Simulation summary

ordered Hf0.5Zr0.5O2 (space group Pc), defect pair of a Ta dopant on a Hf site and an Al dopant on a Zr site, polar orthorhombic phase, Hf and Zr in alternate (001) planes, charge -1, spin 1/2, about C1 symmetry, nucleus: O with 2 Zr at 2.03 to 2.17 Å and 1 Hf at 2.11 Å, 3.58 Å from the atom with the most spin by r2SCAN on HSE06 geometries (remark: in a test radical the isotropic part was over 25% off the all-electron value) => isotropic ¹⁷O hyperfine coupling a -6.76 MHz, axial ¹⁷O hyperfine coupling b (A∥ = a + 2b) -1.10 MHz
alpha-alumina, Pb dopant on an Al site, charge 0, spin 1/2, about C3 symmetry, nucleus: O with 4 Al at 1.81 to 2.01 Å, 4.21 Å from the atom with the most spin, mean of 3 alike by r2SCAN on HSE06 geometries (remark: in a test radical the isotropic part was over 25% off the all-electron value) => isotropic ¹⁷O hyperfine coupling a -6.98 MHz, axial ¹⁷O hyperfine coupling b (A∥ = a + 2b) -1.63 MHz
monoclinic hafnium oxide, defect pair of a Ta dopant on a Hf site and a C dopant on an O site, charge -2, spin 1/2, on the O site with 4 Hf at a mean 2.20 Å, about C1 symmetry, nucleus: O with 3 Hf at 2.13 to 2.24 Å and 1 Ta at 2.20 Å, 2.2 Å from the atom with the most spin by PBEsol on HSE06 geometries => isotropic ¹⁷O hyperfine coupling a 0.57 MHz, axial ¹⁷O hyperfine coupling b (A∥ = a + 2b) -4.34 MHz, quadrupole coupling eQVzz/h of ¹⁷O -1.20 MHz, net spin on the atom (in its Voronoi cell) 0.046 electrons
m-zirconia, defect pair of a F interstitial defect and a F dopant on an O site, charge +1, spin 1/2, on the O site with 3 Zr at a mean 2.09 Å, about C1 symmetry, nucleus: O with 1 F at 2.09 Å and 3 Zr at 2.16 to 2.29 Å, with the most spin by r2SCAN on HSE06 geometries (remark: in a test radical the isotropic part was over 25% off the all-electron value) => isotropic ¹⁷O hyperfine coupling a -93.8 MHz, axial ¹⁷O hyperfine coupling b (A∥ = a + 2b) -115 MHz
beta-gallium oxide (space group C2/m), defect pair of an O self-interstitial and a Ge dopant on a Ga site, charge 0, spin 1/2, on the Ga site with 4 O at a mean 1.84 Å, about C1 symmetry, nucleus: O with 3 Ga at 1.86 to 1.95 Å and 1 O at 2.00 Å, 2.0 Å from the atom with the most spin by DFT-HSE06 (remark: this charge is never the stable one) => isotropic ¹⁷O hyperfine coupling a -84.5 MHz, axial ¹⁷O hyperfine coupling b (A∥ = a + 2b) -56.1 MHz, quadrupole coupling eQVzz/h of ¹⁷O -1.15 MHz, field-gradient asymmetry η 0.43, net spin on the atom (in its Voronoi cell) 0.326 electrons, net s spin on the atom (in its PAW sphere) 0.012 electrons
tetragonal strontium titanate, Co dopant on a Ti site, charge +1, spin 1, about C1 symmetry, nucleus: O with 1 Co at 1.85 Å, 1 Ti at 2.14 Å and 4 Sr at 2.69 to 2.76 Å, 1.85 Å from the atom with the most spin by DD-PBE0 on HSE06 geometries (remark: a lower, rearranged state exists; some of the distortion may be the host's own) => isotropic ¹⁷O hyperfine coupling a -3.15 MHz, axial ¹⁷O hyperfine coupling b (A∥ = a + 2b) 8.29 MHz, quadrupole coupling eQVzz/h of ¹⁷O -10.2 MHz, net spin on the atom (in its Voronoi cell) -0.076 electrons
rutile SnO2 (space group P42/mnm), Al on Sn's site next to N on O's site, charge -1, spin 1/2, about C2v symmetry, nucleus: O with 1 Al at 1.97 Å and 2 Sn at 2.04 to 2.05 Å, 2.79 Å from the atom with the most spin, mean of 4 alike by r2SCAN on HSE06 geometries (remark: in a test radical the isotropic part was over 25% off the all-electron value) => isotropic ¹⁷O hyperfine coupling a -3.29 MHz, axial ¹⁷O hyperfine coupling b (A∥ = a + 2b) -2.65 MHz
hafnon (hafnium silicate), defect pair of a H interstitial defect and a F dopant on an O site, charge +1, spin 1/2, about C1 symmetry, nucleus: O with 1 Si at 1.61 Å and 2 Hf at 2.15 to 2.25 Å, 2.06 Å from the atom with the most spin by PBEsol on HSE06 geometries (remark: this charge is never the stable one) => isotropic ¹⁷O hyperfine coupling a -43.2 MHz, axial ¹⁷O hyperfine coupling b (A∥ = a + 2b) -15.0 MHz, quadrupole coupling eQVzz/h of ¹⁷O -2.65 MHz, net spin on the atom (in its Voronoi cell) 0.088 electrons
quartz (silica) (space group P3221), Hg dopant on a Si site, charge +1, spin 3/2, about C1 symmetry, nucleus: O with 2 Si at 1.60 to 1.62 Å, 2.54 Å from the atom with the most spin by DFT-HSE06 (remark: a lower, rearranged state exists; the ground state is unsure) => isotropic ¹⁷O hyperfine coupling a -6.19 MHz, axial ¹⁷O hyperfine coupling b (A∥ = a + 2b) -1.99 MHz, quadrupole coupling eQVzz/h of ¹⁷O -5.26 MHz, field-gradient asymmetry η 0.28, net spin on the atom (in its Voronoi cell) 0.032 electrons, net s spin on the atom (in its PAW sphere) 0.002 electrons
alpha-quartz GeO2 (space group P3121), Al on Ge's site, charge +1, spin 1, about C2 symmetry, nucleus: O with 1 Al at 1.84 Å and 1 Ge at 1.86 Å, with the most spin, mean of 2 alike by DD-PBE0 on HSE06 geometries => isotropic ¹⁷O hyperfine coupling a -29.3 MHz, axial ¹⁷O hyperfine coupling b (A∥ = a + 2b) -67.5 MHz, quadrupole coupling eQVzz/h of ¹⁷O -14.5 MHz, net spin on the atom (in its Voronoi cell) 0.917 electrons
c-boron nitride, defect pair of a Si dopant on a B site and an O dopant on a N site, charge +1, spin 1/2, about Cs symmetry, nucleus: O with 2 B at 1.51 Å and 1 Si at 1.66 Å, part of the defect, 2.09 Å from the atom with the most spin by PBEsol on HSE06 geometries (remark: this charge is never the stable one) => isotropic ¹⁷O hyperfine coupling a -248 MHz, axial ¹⁷O hyperfine coupling b (A∥ = a + 2b) -14.5 MHz, quadrupole coupling eQVzz/h of ¹⁷O 5.49 MHz, net spin on the atom (in its Voronoi cell) 0.111 electrons
cubic yttrium oxide (space group Ia-3), defect pair of a N dopant on an O site and a Ca dopant on an Y site, charge +1, spin 1/2, on the Y site with 6 O at a mean 2.28 Å, about C1 symmetry, nucleus: O with 4 Y at 2.22 to 2.35 Å, 3.01 Å from the atom with the most spin by PBEsol on HSE06 geometries => isotropic ¹⁷O hyperfine coupling a -1.68 MHz, axial ¹⁷O hyperfine coupling b (A∥ = a + 2b) -1.49 MHz, net spin on the atom (in its Voronoi cell) 0.009 electrons
hexagonal La2O3 (space group P-3m1), Ge on La's site next to Ge on La's site, charge -1, spin 1/2, about C1 symmetry, nucleus: O with 4 La at 2.30 to 2.56 Å, part of the defect, 3.38 Å from the atom with the most spin by DD-PBE0 on HSE06 geometries (remark: this charge is never the stable one) => isotropic ¹⁷O hyperfine coupling a -0.29 MHz, axial ¹⁷O hyperfine coupling b (A∥ = a + 2b) -0.22 MHz, quadrupole coupling eQVzz/h of ¹⁷O -1.10 MHz, net spin on the atom (in its Voronoi cell) 0.000 electrons
anatase (titanium dioxide), Sc dopant on a Ti site, charge 0, spin 1/2, about C2v symmetry, nucleus: O with 3 Ti at 1.92 to 2.00 Å, 2.69 Å from the atom with the most spin, mean of 4 alike by DFT-HSE06 (remark: a lower, rearranged state exists) => isotropic ¹⁷O hyperfine coupling a -9.37 MHz, axial ¹⁷O hyperfine coupling b (A∥ = a + 2b) -6.76 MHz, quadrupole coupling eQVzz/h of ¹⁷O -1.20 MHz, field-gradient asymmetry η 0.86, net spin on the atom (in its Voronoi cell) 0.038 electrons, net s spin on the atom (in its PAW sphere) 0.001 electrons
B1 magnesium oxide, Fe dopant on a Mg site, charge -1, spin 3/2, about D2h symmetry, nucleus: O with 5 Mg at 2.00 to 2.08 Å and 1 Fe at 2.23 Å, 2.23 Å from the atom with the most spin, mean of 4 alike by DD-PBE0 on HSE06 geometries => isotropic ¹⁷O hyperfine coupling a -10.8 MHz, axial ¹⁷O hyperfine coupling b (A∥ = a + 2b) -1.66 MHz, net spin on the atom (in its Voronoi cell) 0.021 electrons
wurtzite zinc oxide, Rh dopant on a Zn site, charge +2, spin 1/2, about Cs symmetry, nucleus: O with 3 Zn at 2.02 to 2.03 Å and 1 Rh at 2.05 Å, 2.05 Å from the atom with the most spin by PBEsol on HSE06 geometries => isotropic ¹⁷O hyperfine coupling a -1.05 MHz, axial ¹⁷O hyperfine coupling b (A∥ = a + 2b) -1.96 MHz, quadrupole coupling eQVzz/h of ¹⁷O -3.82 MHz, net spin on the atom (in its Voronoi cell) 0.006 electrons